Computed values

monoclinic Zn4InP5 (P2_1/m, #11)
functional: r2SCAN+rVV10
magnetization M: 0.00 Bohr magnetons per atom